Crystal; Symmetry; Case; Theory; Result
W7Co; Im-3m; -; GGA-PBE; net spin moment 0.2 μ_B/atom
TiMoN2; P-3m1; P-3m1 ordering, 62% unlike pairs; MACE-MPA-0 (machine-learned potential); bulk modulus K 341 GPa
KMgSb; P4/nmm; (001) in-plane biaxial strain of -3%; rSCAN; "strain energy 10.88 meV/atom; avg. in-plane stress (+ = tension) -1.884 GPa"
La2FeScO6; P4/mmm; under 20 GPa; GGA-PBEsol; volume per atom 11 Å^3/atom